Pt<sub>5</sub>Zn<sub>3</sub> in Pbam, #55; HSE06; formation energy: -0.57 eV/atom
AmBr<sub>2</sub> in P2<sub>1</sub>/c, #14; GGA-PBEsol; formation energy: -1.90 eV/atom
Co4Fe5Ni in P2/m; GGA-PBEsol; mean distance from the Fe site to its 12 nearest neighbours: 2.524 Å
1T-MoSe<sub>2</sub>; r2SCAN+D3(BJ); density: 6.912 g/cm³; mean distance to the nearest neighbour: 2.543 Å; lattice constant a: 3.302 Å; lattice constant c: 6.458 Å; mean distance from the Mo site to its 6 nearest neighbours: 2.543 Å; vs experiment: MoSe2 (P63/mmc): density = 6.9 g/cm³
HfTaSnS<sub>6</sub> in Cm, #8; OFR2; density of states within about 0.2 eV of the Fermi level: 0.241 states/eV per atom
Ta5C3Sb2 in R-3m; PET-OMat-S (machine-learned potential); lowest optical phonon at the zone centre (negative if imaginary): 39.81 cm⁻¹
CaGeC<sub>2</sub>O<sub>6</sub> in R-3, #148, with the lattice vectors of CaSnC<sub>2</sub>O<sub>6</sub>; HSE06; calculated smallest direct gap: 5.104 eV; median energy of the optical transitions: 8.860 eV
LiLu<sub>2</sub>NbO<sub>6</sub> in P2<sub>1</sub>/c, #14, ε<sub>biax</sub> = -0.8% in the (010) plane; r2SCAN+SOC (remark: doubtful); hole mass (harmonic mean over directions): 3.070 m_e
Cs<sub>2</sub>Sn<sub>2</sub>STe<sub>2</sub> in C2/m, #12; r²SCAN; mean distance from the Sn site to its first shell of neighbours: 2.565 Å
Na<sub>2</sub>ScBiSe<sub>2</sub>S<sub>2</sub> in P2/m, #10; LDA (remark: doubtful: it includes the strain energy of another functional's geometry); formation energy: -1.34 eV/atom
AgMnPO<sub>5</sub> in P-1, #2; r²SCAN; density: 5.221 g/cm³; mean distance to the nearest neighbour: 1.700 Å; lattice constant a: 5.371 Å; lattice constant b: 5.378 Å; lattice constant c: 6.911 Å; mean distance from the Ag site to its 6 nearest neighbours: 2.435 Å
NbWGe2Si2 in C2/m, at 2.5 GPa; r²SCAN; volume: 14.6 Å³/atom
Cs<sub>2</sub>UO<sub>2</sub>Cl<sub>4</sub> in C2/m, #12; GGA-PBEsol; lowest optical phonon at the zone centre (negative if imaginary): 31.71 cm⁻¹; mean electronic relative permittivity: 2.990; long-wavelength refractive index (mean over directions): 1.729; vs experiment: refractive index = 1.608 (at 589 nm, least principal value)
Ce<sub>2</sub>Pt<sub>4</sub>ZnSn<sub>3</sub> in P-4m2, #115; GGA-PBEsol; volume: 20.9 Å³/atom
alpha-TeO<sub>2</sub> in P4<sub>1</sub>2<sub>1</sub>2, #92; WC; mean electron effective mass: 0.88 m_e
U<sub>2</sub>PN<sub>2</sub> in I4/mmm, #139; MACE-MPA-0 (machine-learned potential); bulk modulus: 113 GPa